{"formula": "methylated amorphous SiO2 with 2.8 Si-CH3/nm² and 1.4 OH/nm² (model of SiOCH)", "case": "reaction O-H* + SiH2I2 → O-SiH2I* + HI, 1.45 nm² supercell, gas pressure 10 Pa", "xc": "transition-state theory on r2SCAN+rVV10", "remark": "this method missed its lab check on sticking probabilities; one patch of a glass that a learned potential made; the slab may have a lower form", "log10 of the net turnover frequency in s⁻¹ at 150 °C, neglecting competing reactions": -6.0, "log10 of the net turnover frequency in s⁻¹ at 250 °C, neglecting competing reactions": -5.2, "log10 of the net turnover frequency in s⁻¹ at 350 °C, neglecting competing reactions": -4.7, "log10 of the net turnover frequency in s⁻¹ at 450 °C, neglecting competing reactions": -4.3}